Computed values

crystal  symmetry  system  theory  remark  result
monoclinic HfO₂  -  La(Hf)–Sn(Hf) pair  PBE0  the host may rearrange around La_Hf–Sn_Hf(+1)  double donor level (+2/+1) above Ev 0.60 eV; donor level (+1/0) above Ev 0.69 eV
ordered In₀.₈₇₅Al₀.₁₂₅P  F-43m  Mg(In), site 24g at 0.0 0.25 0.25, in the growth that favours it most  r2SCAN+rVV10 with HSE06 band edges  -  midgap formation energy 0.43 eV
Pt₅SnSi  P4/mmm  (1 0 0) face, Pt₃Si termination above Pt₂Sn and, on the other side, Pt₂Sn termination above Pt₃Si  r²SCAN  -  mean specific surface energy 1.85 J m-2; mean surface stress (fxx + fyy)/2 (tension positive) 2.2 N/m
KYW2O8  C2/c  (001) surface, ending in O over O and O, from the bulk band edges  HSE06  -  valence band maximum below the vacuum level 8.59 eV
Ni₂SiO₄ spinel  -  (1 1 0) face, a half-occupied layer of NiO₂ termination above NiSiO₂, from the bulk band edges  r2SCAN+U  -  valence band maximum below the vacuum level 7.48 eV
BaNi₀.₅Co₀.₅O₃  P6₃/mmc  statistically disordered mixed crystal  r2SCAN+U  -  average Ni–O nearest-neighbor distance 1.87 Å; average Co–O nearest-neighbor distance 1.88 Å
CuGaOS  P2₁/c  Ga(Cu)  r2SCAN with HSE06 band edges  further charges may be stable  transition level (+2/0) above Ev 0.50 eV; transition level (+2/0) below Ec 0.84 eV
ordered CdTe₀.₇₅S₀.₂₅  Pmm2  Va(Te), site 1c at 0.5 0 0.27, in the growth that favours it most  r2SCAN+rVV10 with HSE06 band edges  further charges may be stable  formation energy in the +2 charge state with the Fermi level at the valence band maximum 0.13 eV; formation energy in the 0 charge state with the Fermi level at the valence band maximum 1.74 eV
Sr4AlRuO8  Cmmm  (101) surface, ending in Sr4AlRuO8 over Sr4AlRuO8  r²SCAN  -  surface energy per unit area 1.26 J m-2
PtO₂  P6₃mc  vanadium substitutional on Pt  r2SCAN+rVV10 with HSE06 band edges  -  donor level (+1/0) above Ev 0.96 eV; donor level (+1/0) below Ec 2.09 eV; acceptor level (0/-1) above Ev 1.98 eV; acceptor level (0/-1) below Ec 1.06 eV
theta-Al₂O₃  -  Hf(Al)–N(O) pair  r²SCAN  the host may rearrange around Hf_Al–N_O(+3)  triple donor level (+3/+2) above Ev -0.86 eV
2H ε-GaSe  -  Cl(Se), site 2g at 0 0 0.35  r2SCAN+rVV10 with HSE06 band edges  -  PL FWHM (300 K, hole capture, initial charge 0) 0.44 eV
CsCuBr₃  C222₁  (1 1 0) face, Cs termination above Br  r2SCAN+rVV10  -  μ_loc (topmost Cu atoms) 0.38 μB
SiGe  -  S migration by the interstitial mechanism, ordered zinc-blende, charge 0  HSE06  The program warned of excitonic_instability at the lowest form or on the highest hop, so an electronic state may not be the lowest; At the highest saddle the closed shell isn't the lowest electronic state  3D migration barrier 1.82 eV
Ba₃Al₃As₅  R-3c  La(Ba), site 6a at 0 0 0.25  r2SCAN+rVV10 with HSE06 band edges  -  number of unpaired electrons (q = +1) 0.00; number of unpaired electrons (q = 0) 1
MgPd₅P  P4/mmm  migration of the Mg vacancy, path: the easiest  r2SCAN on a learned potential's paths  -  migration barrier 2.73 eV
orthorhombic CaZrO₃  -  Dy(Ca)  HSE06  further charges may be stable; 4f levels left out  donor level (+1/0) above Ev 5.66 eV; donor level (+1/0) below Ec 0.00 eV
α-AgI3O8  -  samarium substitutional on silver, Wyck. 2b, frac. coords. 0.5 0 0.03  r2SCAN with HSE06 band edges  further charges may be stable; 4f levels left out  transition level (+2/0) above Ev 1.92 eV; transition level (+2/0) below Ec 1.81 eV
BaZn₃(BO₃)₂F₂  P-3  neutral Va(Ba), Ba-rich  r²SCAN  -  formation energy E_f 11.08 eV
stibnite Sb₂S₃  -  Mg(Sb), site 4c at 0.03 0.25 0.17, in the growth that favours it most  r2SCAN+rVV10 with HSE06 band edges  -  midgap formation energy 0.49 eV
chalcopyrite ZnSiAs₂  I-42d  Si(Zn)  r2SCAN with HSE06 band edges  -  zero-phonon line for hole capture in charge state +1 1.00 eV; Franck-Condon shift dFC for capture of a hole by a center of charge +1 0.31 eV; average phonon energy for hole capture in charge state +1 31 meV; lower bound on the Huang–Rhys factor S for hole capture in charge state +1 10.1; classical hole capture barrier (q = +1) 0.39 eV; luminescence band maximum for radiative capture of a hole by the defect with charge +1 0.69 eV
AgMg2InSe4  I-42m  (101) surface, ending in half a plane of Ag over Se, from the bulk band edges  r2SCAN+rVV10  -  EA 4.34 eV
As₂SeS₂  P2₁/c  (1 0 1) face, AsSeS termination above As₂S₂  r2SCAN+rVV10  -  scalar surface stress ½ Tr f (positive if tensile) 0.5 N/m
Mn2(PO4)Cl  Pna21  neutral Mn vacancy, site 4a at 0.12 0.1 0, Mn-rich  r2SCAN+U  -  total moment difference (final − initial) 3 μB
A-site-ordered perovskite SrCu₃Fe₄O₁₂  -  -  r2SCAN+U  -  net spin moment 0.00 μB/atom
Li₃TlTiS₄  P-43m  Al(Ti)  r2SCAN+rVV10 with HSE06 band edges  further charges may be stable  acceptor level (0/-1) above Ev 1.25 eV; acceptor level (0/-1) below Ec 2.36 eV
Mg₂Ti₃O₈  P6₃mc  Cl(O), site 6c at 0.16 0.84 0.27, in the growth that favours it most  r2SCAN with HSE06 band edges  further charges may be stable  formation energy in the +1 charge state with the Fermi level at the valence band maximum -2.64 eV; formation energy in the 0 charge state with the Fermi level at the valence band maximum 0.95 eV
diamond-cubic C  -  migration of the F interstitial, q=+1  RPA+ on r2SCAN's orbitals  The program warned of excitonic_instability at the lowest form or on the highest hop, so an electronic state may not be the lowest; At the highest saddle the closed shell isn't the lowest electronic state; If the spin changes on the way, to 2 unpaired electrons, the barrier in HSE06 could be as low as 4.49 eV; r2SCAN's gap at that k-point is only 0.18 eV in one structure, and the RPA is unsure at small gaps; not checked against measurements  3D migration barrier 4.34 eV
CaCu₂O₄  I4₁/a  Va(Cu)  r2SCAN with HSE06 band edges  further charges may be stable  double donor level (+2/+1) above Ev 0.74 eV; double donor level (+2/+1) below Ec 1.53 eV; transition level (+1/-1) above Ev 1.97 eV; transition level (+1/-1) below Ec 0.30 eV
ordered Hf₀.₇₅Zr₀.₂₅S₂  R-3m  Va(S), site 18h at 0.17 0.83 0.09  r2SCAN+rVV10 with HSE06 band edges  further charges may be stable  double donor level (+2/+1) above Ev 1.62 eV; double donor level (+2/+1) below Ec 0.09 eV; donor level (+1/0) above Ev 1.68 eV; donor level (+1/0) below Ec 0.02 eV
Li₂SrGeS₄  I-42m  Va(Sr)  r2SCAN with HSE06 band edges  further charges may be stable  double acceptor level (-1/-2) above Ev 0.90 eV; double acceptor level (-1/-2) below Ec 2.35 eV
NbH  Cccm  (1 1 0) face, NbH₂ termination above Nb  r²SCAN  -  WF 3.78 eV